HSE06 gives a neutral Sn vacancy (VSn) in ZrSnO3 [R-3] (40-atom supercell, referenced to the pure elements) (remark: doubtful: it includes the strain energy of another functional's geometry) a defect formation energy of 3.90 eV.
HSE06 gives Ni5Fe4Mn(101) surface [P4/m] (8.9-Å-thick slab) a calculated band gap of 0.00 eV.
PBEsol predicts that Au2Ca2Ba [I4/mmm] has an electronic density of states near the Fermi level (within about 0.2 eV) of 0.620 states/eV per atom, an arithmetic mean of the Voigt and Reuss shear moduli of 9.97 GPa, a polycrystalline Young's modulus (Hill) of 27.52 GPa, an elastic modulus C11 of 50.92 GPa, an elastic modulus C12 of 29.42 GPa and an elastic modulus C13 of 30.11 GPa.
optB88-vdW gives a neutral C interstitial in Ba3Sc2BiO9 [P-3m1] (30-atom cell) an electronic density of states near the Fermi level (within about 0.4 eV) of 0.000 states/eV per atom.